DFT results

* half-Heusler NiMgSb: DFT (r2SCAN) average DOS within approximately ±0.2 eV of the Fermi level 0.467 states/eV per atom, average Fermi velocity 6.881 10⁵ m/s, orientationally averaged unscreened plasma frequency 5.891 eV, orientation-averaged ρλ product 10.47 10⁻¹⁶ Ω m²
* MoSi2-type PdTi2: DFT (r2SCAN) average DOS within approximately ±0.2 eV of the Fermi level 0.588 states/eV per atom, average Fermi velocity 4.472 10⁵ m/s, orientationally averaged unscreened plasma frequency 4.579 eV, intraband plasma frequency ω_p (E ∥ ab) 4.854 eV, intraband plasma energy for polarisation parallel to the c axis 3.973 eV, orientation-averaged ρλ product 11.28 10⁻¹⁶ Ω m²